Formula; System; Method; Remark; Core-level O 1s binding energy (from the vacuum level of the adsorbate-free surface, calibrated to one measured line) [eV]; Core-level O 1s binding-energy shift (relative to the substrate's own line) [eV]
(101) surface of α-cristobalite SiO2 with a single-silanol density of 4.9 nm⁻²; "surface O atom (bonded to H and Si, and to Si of the adsorbate; donating an H bond to O; level with the adsorbate-free surface's top heavy atom) beside intact adsorbed SiF2, coverage 0.61 per nm²"; HSE06 ΔSCF on r2SCAN+rVV10 geometries; "its lab check passed, but had no case like this; at best metastable, as a reacted form is lower"; 539.52; 1.56